Computed values

compound  case  method  remark  result
amorphous In-Ga oxide (In:Ga = 1:5)  O atom (bonded to 3 Ga; 3.26 Å from the defect) at an O vacancy with two H 4.2 and 7.2 Å away (charge +2; as one H on metal and a hydroxyl; the missing O was bonded to 3 Ga; the metals nearest to the vacant site are Ga at 1.9 Å, Ga at 2.2 Å, Ga at 2.3 Å, Ga at 3.0 Å and Ga at 3.0 Å)  LAK on r2SCAN geometries  such values missed their lab check; a learned potential made the glass  ¹⁷O quadrupole coupling constant (C_Q) 5.02 MHz
amorphous In-Ga-O with In:Ga = 2:1  O atom (bonded to 2 In and 1 Ga; 3.02 Å from the defect) at an O vacancy (charge 0; the missing O was bonded to 2 In and 1 Ga; nearest metals In at 1.7 Å, Ga at 1.9 Å, In at 2.4 Å, In at 3.4 Å and In at 3.4 Å)  HSE06 on r2SCAN geometries  such values missed their lab check; a learned potential made the glass; it may ionize in a larger cell  ¹⁷O quadrupole coupling constant (C_Q) 4.59 MHz
amorphous mixed oxide of indium, gallium and zinc in the atomic proportions 2:3:1  O atom (bonded to 1 In and 2 Ga; to 2 In and 2 Ga without the defect; 3.39 Å from the defect) at interstitial H (charge +1; as a hydroxyl; nearest metals Ga at 2.3 Å, In at 2.6 Å, In at 2.7 Å, In at 2.9 Å and In at 2.9 Å)  DFT-r2SCAN  such values missed their lab check; a learned potential made the glass; the sign means little, as η is near 1  ¹⁷O quadrupole coupling constant (C_Q) -4.36 MHz; quadrupolar asymmetry 0.99
amorphous mixed oxide of indium, gallium and zinc in the atomic proportions 3:2:1  O atom (bonded to 3 In and 1 Zn; 3.59 Å from the defect) at an O vacancy (charge +2; the missing O was bonded to 1 In, 1 Ga and 2 Zn; nearest metals In at 2.2 Å, Zn at 2.3 Å, Ga at 2.5 Å, Zn at 2.6 Å and In at 3.6 Å)  DFT-r2SCAN  such values missed their lab check; a learned potential made the glass; includes a lasting rearrangement of the glass  ¹⁷O quadrupole coupling constant (C_Q) 2.64 MHz; quadrupolar asymmetry 0.57
amorphous In-Ga oxide (In:Ga = 1:2)  O atom (bonded to 2 In and 1 Ga at 1.79 to 2.17 Å) (the higher in coupling of 2 such), defect-free, quenched sample 3  HSE06 on r2SCAN geometries  such values missed their lab check; a learned potential made the glass  ¹⁷O quadrupole coupling constant (C_Q) 5.77 MHz